Calculated properties

Formula & Space group & System & Functional & Remark & Result \\
\hline
amorphous In-Ga-Zn-O (In:Ga:Zn = 2:3:1) & - & O atom (bonded to 3 Ga; 2.72 Å from the defect) at interstitial H (charge +1; as a hydroxyl; nearest metals Ga at 2.3 Å, Ga at 2.5 Å, Ga at 2.5 Å, Ga at 2.9 Å and Zn at 3.0 Å) & LAK on r²SCAN geometries & such values missed their lab check; a learned potential made the glass; includes a lasting rearrangement of the glass & quadrupole coupling C_Q of ¹⁷O 5.85 MHz \\
β-Si3N4(0001) with 6.0 NH2/nm² and 6.0 NH/nm² & - & band of the rock of NH2 bonded to Si (one mode per cell) at the reacting site after the step N-HfCl2(NH2)* + NH3 → N-HfCl(NH2)2* + HCl (earlier: HfCl4 binds at N-H and loses Cl as HCl, then NH3 replaces the grafted group's Cl with NH2, releasing HCl), cell area 1.5 nm² & r²SCAN+rVV10 & not checked against measurements; the product may have lower forms; less sure, as it couples to atoms that were held & infrared intensity (per cell, field normal to the surface) 0.0 km/mol \\
θ-Al2O3 & C2/m & nitrogen–vacancy complex (N_O–Vac_Al), charge -1, spin 1/2, on the Al site with 4 O at a mean 1.77 Å and the O site with 3 Al at a mean 1.79 Å, about C1 symmetry, nucleus: Al with 5 O at 1.79 to 2.06 Å, part of the defect, 4.82 Å from the atom with the most spin & HSE06 & this charge is never the stable one & quadrupole coupling eQVzz/h of ²⁷Al -13.5 MHz; field-gradient asymmetry η 0.66; net spin on the atom (in its Voronoi cell) 0.000 electrons \\
hydroxylated monoclinic ZrO2(-111) with 2.3 singly coordinated (terminal) OH, 2.3 bridging OH and 2.3 H2O per nm² & - & reaction O-H* + SiH3(NiPr2) → O-SiH3* + HNiPr2 (first ligand exchange), 1.33 nm² surface cell & r²SCAN+rVV10 & other bonds change too & zero-point correction to the activation barrier (from the adsorbed state) -0.09 eV; zero-point correction to the transition-state energy (relative to the separated reactants) -0.04 eV; zero-point correction to the adsorption energy before reaction 0.06 eV; zero-point correction to the reaction energy (from the separated reactants to the separated products) 0.05 eV \\
ZnInGaO4 & R3m & B on In's site, ordered model, charge +3, 1 unpaired electron, B relaxed off the site & PBEsol & - & on-site force constant of B (softest direction) 21.3 eV/Å²; on-site force constant of B (intermediate direction) 24.3 eV/Å²; on-site force constant of B (stiffest direction) 27.9 eV/Å² \\
amorphous Ga-Zn oxide (Ga:Zn = 1:5) & - & Zn atom (bonded to 5 O; 3.50 Å from the defect) at an O vacancy with one H 2.4 Å away (charge -1; as H on metal; the missing O was bonded to 4 Zn; the metals nearest to the vacant site are Zn at 1.6 Å, Zn at 1.6 Å, Zn at 1.8 Å, Zn at 2.3 Å and Zn at 3.2 Å) & HSE06 on r²SCAN geometries & such values missed their lab check; a learned potential made the glass; the structure isn't a minimum in HSE06; it may ionize in a larger cell; metals trap two of the electrons, and in HSE06 such forms are almost never as stable as charge +1 & quadrupole coupling C_Q of ⁶⁷Zn 6.7 MHz \\
W & Pm-3n & interstitial silver (Ag_i) diffusion & r²SCAN & this method missed its lab check & energy of the highest saddle above the substitutional guest 7.86 eV \\
otherwise H-covered Si(110) & - & band of the Si-H stretch of SiH bonded to Ge and two Si (one mode per cell) beside the reacting site before the step SiH3CH3(g) → SiH2CH3* + H* (at two bonded surface atoms (bare Ge and bare Ge)), 1.3 nm² cell & r²SCAN+rVV10 & - & harmonic wavenumber 2129 cm-1; anharmonic wavenumber (Morse estimate) 2048 cm-1; harmonic wavenumber with D in place of H 1531 cm-1 \\
bulk solid phase of GaF3 & R-3c & etch reaction GaF3(s) + 3 C2H6(g) → Ga(C2H5)3(g) + 3 HF(g) & RPBE//r²SCAN+rVV10 & only r2SCAN+rVV10 has a lab check's verdict & overall reaction energy per atom removed 4.30 eV \\
intermediate in the aqueous cleavage of the Si-O bond of Si(OH)2-O in the ring Si(OH)2O(SiH2O)3 (a cluster model of SiO2) by HO2⁻ (keeping its O-O bond) & - & 3 further explicit waters, etchant at 1 mol/L, associative path; at this point: adduct & ωB97M-V/SMD//B3LYP-D4 & - & Si-O Wiberg bond order (bond to the leaving group) 0.62; intrinsic atomic orbital charge on the central Si 1.86 e; intrinsic atomic orbital charge on the leaving O -1.01 e \\
CO_ad on the CoAl(110) facet terminated by both Al and Co and already bearing AlCl at a surface density of 6.6 nm⁻² & - & surface cell area 0.91 nm² & RPBE//rev-vdW-DF2 & the same calculation in rev-vdW-DF2 missed its lab check on clean surfaces & adsorption energy (negative if bound) -1.63 eV; change in adsorption energy from the clean surface (positive if weaker) 0.26 eV \\
TaN & P-62m & interstitial carbon (C_i) diffusion, in its stable configuration C displaces N and occupies its site, along [001], where diffusion is fastest & RPBE + harmonic transition-state theory on rescaled r²SCAN geometries and vibrations & not checked against measurements; the lowest interstitial has a host atom off its site, which may take a high barrier to reach; in the undisturbed crystal it would dissolve less, bind to vacancies much more strongly and perhaps move faster; one saddle of the network is mostly a move of host atoms, with an assumed prefactor; a lower path may have been missed; most of the impurity would be trapped at vacancies, so a measured diffusivity would be lower; reaching this path from the most stable site may cost more & log10 of the diffusivity in m²/s (100 °C) -66.5; log10 of the diffusivity in m²/s (400 °C) -40.1; log10 of the diffusivity in m²/s (800 °C) -27.9; activation energy of diffusion (Arrhenius slope at 400 °C) 4.38 eV; log10 of the diffusion prefactor D0 in m²/s (400 °C) -7.4 \\
uncovered (110) face of molybdenum & - & band of the C-H stretch of CH bonded to two C and two Mo (the higher in wavenumber of 2 such; one mode per cell) at the reacting site after the step C5H5* → C5H4* + H* (earlier: Cp is adsorbed alone), cell area 1.1 nm² & rev-vdW-DF2 & such values missed their lab check in r2SCAN+rVV10; the product may have lower forms & harmonic wavenumber 2807 cm-1 \\
C & Fd-3m & oxygen–oxygen complex (O_C–O_C), defect charge +1, Cs point symmetry & HSE06 at r²SCAN's lattice & - & mean distance from O to 2 C neighbours (for the defect's O with the shorter distance to its nearest C, 96-site cell, one k-point) 1.401 Å; mean distance from O to 3 C neighbours (for the defect's O with the longer distance to its nearest C, 96-site cell, one k-point) 1.509 Å \\
cubic BAs & F-43m & manganese incorporated on the boron sublattice, μ_tot(q = 0) = 4 μB, μ_tot(q = -1) = 5 μB & HSE06 & such energies were too low in their lab check & vertical emission energy if radiative (electron capture at charge 0) 1.24 eV; vertical photoionization energy (electron release from charge -1) 1.43 eV; vertical emission energy if radiative (hole capture at charge -1) 0.40 eV; vertical photoionization energy (hole release from charge 0) 0.58 eV \\
an O vacancy near the interface of amorphous HfO2 on monolayer MoS2 & - & 3.0 Å into the amorphous HfO2 from interface 2, at a site bonded to 4 Hf & TASK & one site in one model; shallow levels aren't counted; a nearby site is lower; a lower state of another sort isn't counted; a lower structure may be missing & stable charge across the gap of monolayer MoS2 2 e \\
amorphous In-Ga-Zn-O (In:Ga:Zn = 1:1:2) & - & Ga atom (bonded to 4 O; 2.55 Å from the defect) at interstitial H (charge -1; as H on metal; nearest metals Zn at 1.6 Å, In at 1.9 Å, Ga at 2.5 Å, Ga at 3.0 Å and Ga at 3.4 Å) & r²SCAN & such values missed their lab check; a learned potential made the glass; usually not the lowest form at this charge; includes a lasting rearrangement of the glass & quadrupole coupling C_Q of ⁷¹Ga -13.3 MHz; field-gradient asymmetry η 0.40 \\
WSi2 & I4/mmm & one P atom captured by the W monovacancy & r²SCAN+rVV10 on rescaled r²SCAN geometries & not checked against measurements & log10 of the vacancies per host atom needed to trap half of the P (100 °C) -62.1; log10 of the vacancies per host atom needed to trap half of the P (400 °C) -34.8; log10 of the vacancies per host atom needed to trap half of the P (800 °C) -22.2 \\
amorphous In-Zn-O with In:Zn = 1:1 & - & O atom (bonded to 1 In and 3 Zn; 3.92 Å from the defect) at an O vacancy with one H 4.6 Å away (charge -1; as H on metal; the missing O was bonded to 3 In and 1 Zn; the metals nearest to the vacant site are In at 1.7 Å, In at 2.3 Å, In at 2.5 Å, In at 2.5 Å and Zn at 3.5 Å) & LAK on r²SCAN geometries & such values missed their lab check; a learned potential made the glass; it may ionize in a larger cell; metals trap two of the electrons, and in HSE06 such forms are almost never as stable as charge +1; the sign means little, as η is near 1 & quadrupole coupling C_Q of ¹⁷O -2.38 MHz \\
cubic GaAs & - & copper–vacancy complex (Cu_Ga–Vac_As), charge -1, atom: Ga with 3 As at 2.51 to 2.62 Å and 1 Ga at 2.95 Å, 2.0 Å from the defect & r²SCAN & the vacancy's electrons may be shared out unevenly & Bader charge of Ga (ground state) 0.45 e; change in the Bader charge of Ga (from the perfect crystal) -0.22 e \\
the reaction H2O* + F* → HF* + OH* on Ir(211) precovered with 12.8 F per nm² & - & 1.09 nm² cell & harmonic transition-state theory on rev-vdW-DF2 & this method missed its lab check on clean surfaces' barriers; the layer rearranges into a higher form than its reference, and a lower one may exist & log10 of the forward rate constant in s⁻¹ (200 °C, per site at unit coverages) 6.8; log10 of the forward rate constant in s⁻¹ (300 °C, per site at unit coverages) 7.9; log10 of the forward rate constant in s⁻¹ (400 °C, per site at unit coverages) 8.7 \\
In–O bond cleavage in the indium silicate cluster model [In(OH)3–OSi(OH)3]⁻ by aqueous HF & - & 1 M etchant, 3 more waters treated explicitly, bond from the metal to the incoming group forms first & PBE0-D3(BJ)/SMD//B3LYP-D4 & this method missed its lab check; the metal has fewer neighbors than in many solids, so may react far more easily than its film; the metal may hold too few waters; ωB97M-V's barriers on metals are below measured ones; forms with a further bridge, which can be much lower, were left out & Gibbs energy barrier at 25 °C (largest rise from the reactants or any minimum reached first) 27.3 kJ/mol; log10 of the Eyring rate per bond in s⁻¹ (25 °C, 1 mol/L of etchant) 8.0 \\
Mn(C11H12N)(CO)3 in the solid state & - & molecular crystal, sp. gr. P-1, Z(primitive) = 2 & rev-vdW-DF2 & this method missed its lab check on differences between like compounds & change in zero-point energy on sublimation -3.8 kJ/mol \\
O vacancy in the interfacial region of orthorhombic HfO2(100) on amorphous SiO2 & - & interface 1, depth 0.6 Å into a-SiO2, CN(Hf) = 1, CN(Si) = 1 & HSE06 & one site in one model; a metastable level; the carrier is trapped on other atoms nearby; not converged with the cell's size; this method missed its lab check; includes rebonding & vertical level above valence band of orthorhombic HfO2 (charge -1 to -2) 6.14 eV; relaxation energy after the vertical transition (charge -1 to -2) 0.98 eV; vertical level above valence band of orthorhombic HfO2 (charge -2 to -1) 2.82 eV; relaxation energy after the vertical transition (charge -2 to -1) 2.34 eV; mass-weighted displacement ΔQ between the charge states (-1/-2) 13.2 amu^½ Å \\
amorphous In-Ga-Zn-O (In:Ga:Zn = 10:1:1) & - & O atom (bonded to 2 In and 1 Zn; 3.16 Å from the defect) at interstitial H (charge -1; as H on metal; nearest metals In at 1.7 Å, Zn at 2.2 Å, Ga at 3.0 Å, In at 3.1 Å and In at 3.5 Å) & LAK on r²SCAN geometries & such values missed their lab check; a learned potential made the glass; usually not the lowest form at this charge; includes a lasting rearrangement of the glass & quadrupole coupling C_Q of ¹⁷O 4.21 MHz \\
amorphous In-Ga-Zn oxide (In:Ga:Zn = 3:2:1) & - & O atom (bonded to 2 In and 1 Ga; 3.57 Å from the defect) at an O vacancy (charge +2; the missing O was bonded to 2 In and 1 Ga; nearest metals Ga at 2.1 Å, In at 2.4 Å, In at 2.4 Å, In at 3.5 Å and Ga at 3.7 Å) & LAK on r²SCAN geometries & such values missed their lab check; a learned potential made the glass & quadrupole coupling C_Q of ¹⁷O 2.70 MHz \\
uncovered (0001) face of cobalt & - & Al atom (in C2H6Al; bonded to 2 C, and to 3 Co of the surface) of the adsorbed product of the step AlHMe2 → AlMe2* + H*, at a coverage of 1.19/nm² & RPBE ΔSCF on r²SCAN+rVV10 geometries & its lab check passed, but had no case like this; its calibration, in a metal, may not carry over; the product may have lower forms & core-level Al 2p3/2 binding energy (from the Fermi level, calibrated to one measured line) 72.34 eV \\
thermal ALD of Pt on Pt(111) from Pt(MeCp)(CH3)3, then chd & - & doses: 10 Pa for 2 s then 100 Pa for 10 s, with 5 s purges, chd: 1,3-cyclohexadiene & a mean-field microkinetic model on rev-vdW-DF2 (worse than guessing on published processes) & this model missed its lab check; the model has no sink for the precursor's carbon, so any that stays limits growth; no growth of Pt, with solid C favoured; that may be false, as this functional puts deposition too far uphill & net Pt growth per cycle (100 °C) 0.0066 atoms/nm²; net Pt growth per cycle (200 °C) 0.00 atoms/nm²; net Pt growth per cycle (300 °C) 0.00 atoms/nm²; net Pt growth per cycle (400 °C) 0.00 atoms/nm² \\
Li+P co-substituted rocksalt AlN (cation-site fractions: 8.33% Li, 8.33% P) & - & cell and ions relaxed to zero stress, single Al40Li4P4N48 SQS cell & r²SCAN & the same calculation in r2SCAN+rVV10 missed its lab check & energy relative to the wurtzite phase 263.1 meV per formula unit \\
TaC & Fm-3m & P migration by the interstitial mechanism, at rest P takes a site of C and pushes that atom out, under 1 bar of P2, as if the solution stayed dilute and no compound formed & r²SCAN + harmonic transition-state theory & not checked against measurements; the small cell strains the interstitial, raising its energy; the small cell strains the saddle, raising its energy; reaching this path from the most stable site may cost more & log10 of the permeability in atoms/(m s) (100 °C) -104.1; log10 of the permeability in atoms/(m s) (400 °C) -49.9; log10 of the permeability in atoms/(m s) (800 °C) -24.8 \\
zinc-blende SiC & - & vacant carbon site, μ_tot(q = +2) = 0 μB, μ_tot(q = +1) = 1 μB & DD-r²SCAN & such values missed their lab check & vertical emission energy if radiative (electron capture at charge +2) 0.22 eV; vertical photoionization energy (electron release from charge +1) 1.38 eV; vertical emission energy if radiative (hole capture at charge +1) 1.22 eV; vertical photoionization energy (hole release from charge +2) 2.39 eV \\
zinc-blende AlSb & - & erbium incorporated on the aluminum sublattice & DD-RSH-CAM & this charge state isn't settled & distance from the Er atom to its nearest neighbour, Sb (charge +2) 3.01 Å; displacement of the Er atom from the lattice site (charge +2) 1.17 Å; distance from the Er atom to its nearest neighbour, Sb (charge +1) 2.94 Å; displacement of the Er atom from the lattice site (charge +1) 0.69 Å \\